DFT results

| compound | symmetry | case | method | remark | result |
|---|---|---|---|---|---|
| bare (100)-oriented copper surface | - | ordered monolayer of the phosphonic acid C2H7O3P (R-PO(OH)2 → RPO3H* + ½ H2, R = ethyl), molecules packed at 5.26 per nm², 2 to a cell | rev-vdW-DF2 | not checked against measurements; a proton has passed between the heads, so the equation gives their average form | reaction energy per molecule (from the uncoated surface and the gas, negative if favourable) -1.79 eV; reaction energy per area (from the uncoated surface and the gas, negative if favourable) -9.4 eV/nm² |
| rhombohedral barium titanium oxide | - | Fe substitutional on Ba | HSE06 | - | distance from the Fe atom to its nearest neighbour, O (charge -2) 2.04 Å; displacement of the Fe atom from the lattice site (charge -2) 1.16 Å |
| SrTiO3 (perovskite, 8 f.u. cell, 4 Ca in place of Sr) | - | one quasi-random cell, (001) film at -2% biaxial strain, space group P42mc, pseudocubic axes a ≤ b | r2SCAN+rVV10 | not checked against measurements; for one orientation of the dopants | lattice constant a 3.790 Å; lattice constant b 3.790 Å; lattice constant c 4.010 Å; volume per formula unit 57.61 Å³ |
| wz-AlN:Ca,Hf with 16.7% Ca and 16.7% Hf as percentages of all cation sites | - | (0001) thin film under +2% biaxial strain, one quasirandom Al32Ca8Hf8N48 supercell | r2SCAN+rVV10 | - | volume per cation site 24.64 Å³; c/a ratio 1.495; mean internal parameter u 0.3993; mean in-plane stress (positive if tensile) 5.3 GPa |
| gas-phase reaction ZnF2 + NH3 → ZnF(NH2) + HF | - | - | CCSD(T)//PBE0-D3(BJ) | not checked against measurements | reaction enthalpy at 298 K 30.9 kJ/mol |
| neutral Al atom interacting with a neutral Sb atom in vacuum | - | lowest-energy state found, with respect to the isolated atoms | scalar-relativistic ωB97M-V | not checked against measurements | interaction energy (0.6 Å apart) 736.2 eV; interaction energy (0.7 Å apart) 456.6 eV; interaction energy (0.8 Å apart) 280.4 eV; interaction energy (0.9 Å apart) 173.1 eV; interaction energy (1 Å apart) 109.6 eV; interaction energy (1.1 Å apart) 71.40 eV |
| gas-phase reaction [GaH3]2 → 2 GaH3 | - | - | a collision-limit estimate on CCSD(T)//PBE0-D3(BJ) | not checked against measurements | log10 of an upper bound on the high-pressure rate constant in s⁻¹ (200 °C) 4.9; log10 of an upper bound on the high-pressure rate constant in s⁻¹ (300 °C) 7.0; log10 of an upper bound on the high-pressure rate constant in s⁻¹ (400 °C) 8.3 |
| a-Si3N4 surface bearing 4.3 NH2 groups and 4.3 NH groups per nm² | - | reaction Ru(PhEt)(Et-chd) → Ru(PhEt)* + Et-chd (Ru(PhEt)(Et-chd) = (1-ethyl-1,4-cyclohexadiene)(ethylbenzene)ruthenium) at a full inhibitor layer of acetic acid (bound by AcOH + NH2* → C2H3O2* + NH3; 4.3 per nm²), less one molecule per cell,, 1.16 nm² supercell | optB88-vdW//r2SCAN+rVV10 | not checked against measurements; its edge-sharing tetrahedra may be unusually reactive; one patch of a glass that a learned potential made; the separated products may be too high; the slab has a lower form | reaction energy (from the separated reactants to the separated products) 1.76 eV |
| neutral P atom interacting with a second neutral P atom in vacuum | - | vs. E_cm, classical scattering on the repulsive part of V(r), lowest state found | scalar-relativistic CCSD(T) | not checked against measurements | momentum-transfer cross section (at 100 eV) 3.02 Å²; momentum-transfer cross section (at 300 eV) 1.60 Å²; momentum-transfer cross section (at 1000 eV) 0.728 Å²; momentum-transfer cross section (at 3000 eV) 0.298 Å² |
| gas-phase dissociative electron attachment e⁻ + HfCpBr → HfCp⁻ + Br | - | - | B2GP-PLYP-D3(BJ)//ωB97X-D3(BJ) | not checked against measurements; a ground state's spin is unsure; spin-contaminated | thermochemical threshold energy at 0 K 4.59 eV |
| parallel bilayer of H-MoTe2 in AbA AbA stacking | - | biaxial strain of +1%, stacking sequence read from the bottom up, capital letters denote anions | LDA | not checked against measurements | energy relative to AbA BcB stacking 94.81 meV per unit cell; interlayer spacing between the facing atomic planes 4.192 Å |
| tantalum disilicide | P6222 | C interstitial defect | RPBE + defect scattering theory | not checked against measurements | residual resistivity in the dilute limit (averaged over directions) 52.5 μΩ cm per at.% |